| compound | symmetry | experimental value | method | result |
|---|---|---|---|---|
| trigonal Ag2HfCl6 | P-31m | - | r2SCAN+rVV10 shifted to the HSE06 gap | n(0) 1.90; ε∞ 3.60; n(589 nm) 1.94; long-wavelength Δn 0.057; optical birefringence at 589 nm 0.066; Abbe number 28 |
| monoclinic Ba4RhNBr2 | P2/m | - | r2SCAN+rVV10 shifted to the HSE06 gap | n(0) 2.79; ε∞ 7.78; n(589 nm) 3.11; long-wavelength Δn 0.193; optical birefringence at 589 nm 0.621; direct absorption onset at α = 1 μm⁻¹ 1.31 eV |
| monoclinic Zn3Mn6O16 | P21 | - | r2SCAN+U shifted to the HSE06 gap | n(0) 2.78; ε∞ 7.72; n(589 nm) 1.40; long-wavelength Δn 0.194; optical birefringence at 589 nm 0.455; direct absorption onset at α = 1 μm⁻¹ 1.49 eV |
| monoclinic MgNi2Cl6 | C2/m | - | r2SCAN+U+rVV10 shifted to the HSE06 gap | n(0) 1.84; ε∞ 3.40; n(589 nm) 1.88; long-wavelength Δn 0.058; optical birefringence at 589 nm 0.065; Abbe number 34 |
| Zn2TeF8 | C2/m | - | r2SCAN shifted to the HSE06 gap | n(0) 1.69; ε∞ 2.85; n(589 nm) 1.72; long-wavelength Δn 0.045; optical birefringence at 589 nm 0.039; Abbe number 28 |
| monoclinic AgCuO2 | P21/c | - | r2SCAN shifted to the HSE06 gap | n(0) 3.60; ε∞ 12.9; n(589 nm) 3.59; long-wavelength Δn 1.052; optical birefringence at 589 nm 0.795; direct absorption onset at α = 1 μm⁻¹ 1.37 eV |
| monoclinic Fr2K4Fe2O5 | C2/m | - | r2SCAN+U shifted to the HSE06 gap | n(0) 1.85; ε∞ 3.43; n(589 nm) 1.92; long-wavelength Δn 0.049; optical birefringence at 589 nm 0.073; Abbe number 15 |
| rhombohedral Sr2CuO2Cl | R-3m | - | r2SCAN shifted to the HSE06 gap | n(0) 1.81; ε∞ 3.27; n(589 nm) 1.86; long-wavelength Δn 0.067; optical birefringence at 589 nm 0.084; Abbe number 23 |
| monoclinic Na2WF7 | C2/c | - | r2SCAN+U shifted to the HSE06 gap | n(0) 1.53; ε∞ 2.35; n(589 nm) 1.53; long-wavelength Δn 0.022; optical birefringence at 589 nm 0.080; direct absorption onset at α = 1 μm⁻¹ 2.71 eV |
| YMg2Cr3S8 | R-3m | - | r2SCAN shifted to the HSE06 gap | n(0) 2.48; ε∞ 6.17; n(589 nm) 2.67; long-wavelength Δn 0.064; optical birefringence at 589 nm 0.090; direct absorption onset at α = 1 μm⁻¹ 2.78 eV |
| Lu2GeO5 | P21/c | - | r2SCAN shifted to the HSE06 gap | n(0) 1.88; ε∞ 3.54; n(589 nm) 1.91; long-wavelength Δn 0.047; optical birefringence at 589 nm 0.049; Abbe number 52 |
| hexagonal Y2O2Se | P63/mmc | - | r2SCAN shifted to the HSE06 gap | n(0) 2.24; ε∞ 5.00; n(589 nm) 2.31; long-wavelength Δn 0.043; optical birefringence at 589 nm 0.043; Abbe number 23 |
| ZnMn(CO3)2 | R-3 | - | r2SCAN+U shifted to the HSE06 gap | n(0) 1.76; ε∞ 3.08; n(589 nm) 1.78; long-wavelength Δn 0.205; optical birefringence at 589 nm 0.216; Abbe number 53 |
| monoclinic Tl3Bi2InS6 | C2/m | - | r2SCAN shifted to the HSE06 gap+SOC | n(0) 3.57; ε∞ 12.7; n(589 nm) 4.18; long-wavelength Δn 0.160; optical birefringence at 589 nm 0.322; direct absorption onset at α = 1 μm⁻¹ 1.36 eV |
| rhombohedral Rb4Ce3USe8 | R-3m | - | r2SCAN+rVV10 shifted to the HSE06 gap | n(0) 2.30; ε∞ 5.30; n(589 nm) 2.21; long-wavelength Δn 0.214; optical birefringence at 589 nm 0.004; direct absorption onset at α = 1 μm⁻¹ 1.23 eV |
| LiScSi2O6 | C2/c | refractive index 1.716 (spodumene type, at 589 nm, greatest principal value) | r2SCAN shifted to the HSE06 gap | n(0) 1.67; ε∞ 2.80; n(589 nm) 1.69; long-wavelength Δn 0.011; optical birefringence at 589 nm 0.013; Abbe number 65 |